DFT results

## Ni5FeO4(BO3)2 [Pmc21]
r2SCAN+U shifted to the HSE06 gap results
calculated absorption threshold measured from the band-gap energy: 0.21 eV
photon energy at which the direct absorption coefficient reaches 10 μm⁻¹: 1.68 eV
direct-transition absorption coefficient α(589 nm): 24 per μm
ideal solar cell efficiency η (thickness L = 0.5 μm, direct absorption): 25.9 %

## Tl2USnSe4 (thallium uranium tin selenide) [P2/m]
r2SCAN+rVV10 shifted to the HSE06 gap results
calculated absorption threshold measured from the band-gap energy: 0.59 eV
photon energy at which the direct absorption coefficient reaches 10 μm⁻¹: 2.25 eV
direct-transition absorption coefficient α(589 nm): 5.2 per μm
ideal solar cell efficiency η (thickness L = 0.5 μm, direct absorption): 17.8 %

## Hg3Te2I2 [C2/c]
r2SCAN+rVV10 shifted to the HSE06 gap results
calculated absorption threshold measured from the band-gap energy: 0.04 eV
photon energy at which the direct absorption coefficient reaches 10 μm⁻¹: 2.68 eV
direct-transition absorption coefficient α(589 nm): 0.00 per μm
ideal solar cell efficiency η (thickness L = 0.5 μm, direct absorption): 16.5 %

## Rb2MnSeS2 [C2/m]
r2SCAN+rVV10 shifted to the HSE06 gap results
calculated absorption threshold measured from the band-gap energy: 0.09 eV
photon energy at which the direct absorption coefficient reaches 10 μm⁻¹: 1.17 eV

## AuScO3 (gold scandium oxide) [Cmmm]
r2SCAN shifted to the HSE06 gap results
calculated absorption threshold measured from the band-gap energy: 0.24 eV
photon energy at which the direct absorption coefficient reaches 10 μm⁻¹: 2.51 eV
direct-transition absorption coefficient α(589 nm): 0.00 per μm
ideal solar cell efficiency η (thickness L = 0.5 μm, direct absorption): 12.0 %

## SbNS2Cl6 [Immm]
r2SCAN+rVV10 shifted to the HSE06 gap results
calculated absorption threshold measured from the band-gap energy: 0.49 eV
photon energy at which the direct absorption coefficient reaches 10 μm⁻¹: 3.25 eV
direct-transition absorption coefficient α(589 nm): 0.00 per μm
ideal solar cell efficiency η (thickness L = 0.5 μm, direct absorption): 3.5 %

## AgCuGeSe3 [Cc]
r2SCAN shifted to the HSE06 gap results
calculated absorption threshold measured from the band-gap energy: 0.00 eV
photon energy at which the direct absorption coefficient reaches 10 μm⁻¹: 0.92 eV
direct-transition absorption coefficient α(589 nm): 26 per μm
ideal solar cell efficiency η (thickness L = 0.5 μm, direct absorption): 12.4 %

## InRuO4 (indium ruthenium oxide) [P2/c]
r2SCAN shifted to the HSE06 gap results
calculated absorption threshold measured from the band-gap energy: 0.09 eV
photon energy at which the direct absorption coefficient reaches 10 μm⁻¹: 2.61 eV
direct-transition absorption coefficient α(589 nm): 0.00 per μm
ideal solar cell efficiency η (thickness L = 0.5 μm, direct absorption): 15.6 %

## KRaBiO4 [I4mm]
r2SCAN shifted to the HSE06 gap results
calculated absorption threshold measured from the band-gap energy: 0.43 eV
photon energy at which the direct absorption coefficient reaches 10 μm⁻¹: 2.99 eV
direct-transition absorption coefficient α(589 nm): 0.00 per μm
ideal solar cell efficiency η (thickness L = 0.5 μm, direct absorption): 6.5 %

## La2Ag2O2TeS [P4mm]
r2SCAN shifted to the HSE06 gap results
calculated absorption threshold measured from the band-gap energy: 0.11 eV
photon energy at which the direct absorption coefficient reaches 10 μm⁻¹: 3.46 eV
direct-transition absorption coefficient α(589 nm): 1.1 per μm
ideal solar cell efficiency η (thickness L = 0.5 μm, direct absorption): 19.2 %

## CdSbCl [Ima2]
r2SCAN+rVV10 shifted to the HSE06 gap results
calculated absorption threshold measured from the band-gap energy: 0.12 eV
photon energy at which the direct absorption coefficient reaches 10 μm⁻¹: 2.53 eV
direct-transition absorption coefficient α(589 nm): 6.2 per μm
ideal solar cell efficiency η (thickness L = 0.5 μm, direct absorption): 20.3 %

## Ag4B9Se9 [P-1]
r2SCAN shifted to the HSE06 gap results
calculated absorption threshold measured from the band-gap energy: 0.46 eV
photon energy at which the direct absorption coefficient reaches 10 μm⁻¹: 3.08 eV
direct-transition absorption coefficient α(589 nm): 0.64 per μm
ideal solar cell efficiency η (thickness L = 0.5 μm, direct absorption): 14.5 %

## TiMoTe3F [P3m1]
r2SCAN+rVV10 shifted to the HSE06 gap results
calculated absorption threshold measured from the band-gap energy: 0.67 eV
photon energy at which the direct absorption coefficient reaches 10 μm⁻¹: 1.76 eV
direct-transition absorption coefficient α(589 nm): 25 per μm
ideal solar cell efficiency η (thickness L = 0.5 μm, direct absorption): 14.2 %

## CsDy2CuS4 [Cmcm]
r2SCAN shifted to the HSE06 gap results
remark: 4f levels left out
calculated absorption threshold measured from the band-gap energy: 1.37 eV
photon energy at which the direct absorption coefficient reaches 10 μm⁻¹: 3.58 eV
direct-transition absorption coefficient α(589 nm): 0.35 per μm
ideal solar cell efficiency η (thickness L = 0.5 μm, direct absorption): 9.9 %

## KHS4 [P-1]
r2SCAN+rVV10 shifted to the HSE06 gap results
calculated absorption threshold measured from the band-gap energy: 0.75 eV
photon energy at which the direct absorption coefficient reaches 10 μm⁻¹: 3.03 eV
direct-transition absorption coefficient α(589 nm): 0.00 per μm
ideal solar cell efficiency η (thickness L = 0.5 μm, direct absorption): 8.3 %

## WN2 (tungsten nitride) [P6422]
r2SCAN shifted to the HSE06 gap results
calculated absorption threshold measured from the band-gap energy: 0.26 eV
photon energy at which the direct absorption coefficient reaches 10 μm⁻¹: 2.24 eV
direct-transition absorption coefficient α(589 nm): 4.2 per μm
ideal solar cell efficiency η (thickness L = 0.5 μm, direct absorption): 21.4 %

## Mg2PuN3 (magnesium plutonium nitride) [Pnma]
r2SCAN shifted to the HSE06 gap results
calculated absorption threshold measured from the band-gap energy: 0.27 eV
photon energy at which the direct absorption coefficient reaches 10 μm⁻¹: 2.63 eV
direct-transition absorption coefficient α(589 nm): 0.00 per μm
ideal solar cell efficiency η (thickness L = 0.5 μm, direct absorption): 10.4 %

## Ca3CoRhO6 [P-1]
r2SCAN+U shifted to the HSE06 gap results
calculated absorption threshold measured from the band-gap energy: 0.03 eV
photon energy at which the direct absorption coefficient reaches 10 μm⁻¹: 1.73 eV
direct-transition absorption coefficient α(589 nm): 6.7 per μm
ideal solar cell efficiency η (thickness L = 0.5 μm, direct absorption): 29.4 %

## C13H13N3O5 [P-1]
r2SCAN+rVV10 shifted to the HSE06 gap results
calculated absorption threshold measured from the band-gap energy: 0.04 eV
photon energy at which the direct absorption coefficient reaches 10 μm⁻¹: 2.18 eV
direct-transition absorption coefficient α(589 nm): 1.7 per μm
ideal solar cell efficiency η (thickness L = 0.5 μm, direct absorption): 20.5 %

## SrAgSbTe3 [P21/m]
r2SCAN+rVV10 shifted to the HSE06 gap results
calculated absorption threshold measured from the band-gap energy: 0.37 eV
photon energy at which the direct absorption coefficient reaches 10 μm⁻¹: 1.83 eV
direct-transition absorption coefficient α(589 nm): 18 per μm
ideal solar cell efficiency η (thickness L = 0.5 μm, direct absorption): 22.7 %

## YbTaF7 (ytterbium tantalum fluoride) [P21/m]
r2SCAN shifted to the HSE06 gap + spin-orbit coupling results
calculated absorption threshold measured from the band-gap energy: 0.00 eV
photon energy at which the direct absorption coefficient reaches 10 μm⁻¹: 1.37 eV

## Rb3Ba2UTe6 (rubidium barium uranium telluride) [C2/m]
r2SCAN+rVV10 shifted to the HSE06 gap results
calculated absorption threshold measured from the band-gap energy: 0.06 eV
photon energy at which the direct absorption coefficient reaches 10 μm⁻¹: 1.77 eV
direct-transition absorption coefficient α(589 nm): 11 per μm
ideal solar cell efficiency η (thickness L = 0.5 μm, direct absorption): 31.0 %

## Sr2BiAmO6 (strontium bismuth americium oxide) [P21/c]
r2SCAN shifted to the HSE06 gap results
calculated absorption threshold measured from the band-gap energy: 0.19 eV
photon energy at which the direct absorption coefficient reaches 10 μm⁻¹: 1.77 eV
direct-transition absorption coefficient α(589 nm): 33 per μm
ideal solar cell efficiency η (thickness L = 0.5 μm, direct absorption): 24.9 %

## ZnFeNpO6 (zinc iron neptunium oxide) [P-31c]
r2SCAN+U shifted to the HSE06 gap results
calculated absorption threshold measured from the band-gap energy: 0.02 eV
photon energy at which the direct absorption coefficient reaches 10 μm⁻¹: 3.29 eV
direct-transition absorption coefficient α(589 nm): 0.00 per μm
ideal solar cell efficiency η (thickness L = 0.5 μm, direct absorption): 11.1 %